Calculated properties

RPBE//rev-vdW-DF2 run on the reaction Ru(C2H5)Cp(CO)2* + O* → Ru(cyclo[CCHCHCHCH])(C2H5)(CO)2* + OH* on Ru(10-11) (remark: this method puts whole depositions too far uphill; a ligand is bound by another atom than usual; an adsorbate's ring lies on the surface, and has nearly left its metal) finished: reaction energy (each species adsorbed separately) = -0.81 eV
r²SCAN+rVV10//rev-vdW-DF2 run on CH3CH2OH* → CH2CH2OH* + H* on Rh(111) with 2.5 nm⁻² of preadsorbed N,N'-dimethylacetamidinate, 1.57 nm² cell, Me-amd: N,N'-dimethylacetamidinate (remark: not checked against measurements; the slab's lower magnetic state isn't used) finished: reaction energy (each species adsorbed separately) = -0.05 eV